DFT results

## interstitial H near the interface of SiO2 on Si(001) under 1.5% biaxial tension, 8.2 Å into the Si from interface 1, bonded to 2 Si at charge +1, bonded to 1 Si at charge -1
r2SCAN meta-GGA results
remark: one site in one model; the same calculation in HSE06 missed its lab check
thermodynamic transition level ε(+1/-1) relative to the Si valence band maximum: 0.47 eV

## regular Si-Si bond with added F near the interface of Si4O5N2 on Si(001), d_int = 1.0 Å (in Si, from interface #1)
r2SCAN meta-GGA results
remark: one site in one model; the defect moves or rebonds away from this site; the same calculation in HSE06 missed its lab check
thermodynamic transition level ε(+1/0) relative to the Si valence band maximum: 0.74 eV

## interstitial H near the interface of Hf0.5Zr0.5O2/SiO2 on Si(001), 1.5 Å into the amorphous Hf0.5Zr0.5O2 from interface 3, the second interface of SiO2 with Hf0.5Zr0.5O2, bonded to 1 O at charge +1, bonded to 1 Hf at charge -1
HSE06 hybrid DFT results
remark: one site in one model; one charge is only metastable; this method missed its lab check
thermodynamic transition level ε(+1/0) relative to the Si valence band maximum: 2.26 eV
distance of the (+1/0) trap level below EC of Si: -1.13 eV
+1/0 CTL referenced to the VBM of amorphous Hf0.5Zr0.5O2: 5.53 eV
E_CBM(a-Hf0.5Zr0.5O2) − ε(+1/0): -0.22 eV
+1/0 CTL referenced to the VBM of amorphous SiO2: 6.12 eV
E_CBM(a-SiO2) − ε(+1/0): 1.35 eV

## a Si dangling bond (backed by two Si and one O) with P in place of the Si near the interface of HfO2 on Si(001), 0.5 Å into the Si from interface 1, the upper (001) face of Si against HfO2
HSE06 hybrid DFT results
remark: one site in one model; one charge is only metastable; this method missed its lab check
thermodynamic transition level ε(0/-1) relative to the Si valence band maximum: 1.29 eV

## interstitial H near the interfaces of the HfO2/SiO2 stack on Si(001), 0.2 Å into Si from interface 1, upper Si(001)/SiO2 interface, 2 Si bonds at q = +1, 1 Si bonds at q = -1
HSE06 hybrid DFT results
remark: one site in one model; this method missed its lab check
thermodynamic transition level ε(+1/0) relative to the Si valence band maximum: 0.71 eV
distance of the (+1/0) trap level below EC of Si: 0.41 eV
+1/0 CTL referenced to the VBM of amorphous SiO2: 4.67 eV
E_CBM(a-SiO2) − ε(+1/0): 2.81 eV
+1/0 CTL referenced to the VBM of amorphous HfO2: 3.91 eV
E_CBM(a-HfO2) − ε(+1/0): 1.65 eV

## N on Si's site near the interface of Al2O3 on Si(001), interface 1 (Al2O3 on the upper Si(001) face), 3.5 Å into the Si
HSE06 hybrid DFT results
remark: one site in one model; includes a wider rearrangement of the stack; this method missed its lab check
thermodynamic transition level ε(+1/0) relative to the Si valence band maximum: 0.50 eV

## single Si vacancy in the near-interface region of Si3N4 on (001)-oriented Si, 1.1 Å into the Si from interface 2, at a site bonded to 2 N + 2 Si
HSE06 hybrid DFT results
remark: one site in one model; a metastable level; includes a wider rearrangement of the stack; this method missed its lab check
thermodynamic transition level ε(0/-1) relative to the Si valence band maximum: 0.52 eV
distance of the (0/-1) trap level below EC of Si: 0.61 eV
0/-1 CTL referenced to the VBM of amorphous Si3N4: 1.94 eV
E_CBM(a-Si3N4) − ε(0/-1): 2.50 eV

## near-interface N vacancy in Si2N2O/Si(001), site in the amorphous Si2N2O film, 4.6 Å off interface 2, CN = 3 (Si)
r2SCAN meta-GGA results
remark: one site in one model; one charge is only metastable; the same calculation in HSE06 missed its lab check
thermodynamic transition level ε(+1/0) relative to the Si valence band maximum: 1.59 eV
thermodynamic transition level ε(+1/-1) relative to the Si valence band maximum: 1.10 eV